reaction NH3* → NH2* + H* on Ru(0001) precovered with 1.3 hfac per nm², 1.59 nm² cell, hfac: hexafluoroacetylacetonate | optB88-vdW//rev-vdW-DF2 (remark: the same calculation in rev-vdW-DF2 missed its lab check on clean surfaces' barriers; the clean surface's cell may differ in width) | ΔETS relative to the clean surface (gas-phase reference for both) -0.17 eV
the reaction H2O* → OH* + H* on Mo(110) precovered with 2.3 acac per nm², 1.75 nm² cell, acac: acetylacetonate | RPBE//rev-vdW-DF2 (remark: the layer has a lower arrangement that the search missed; the barrier may be too high, as the path starts above the reactants' lowest state; the clean surface's cell may differ in width) | ΔETS relative to the clean surface (gas-phase reference for both) 0.38 eV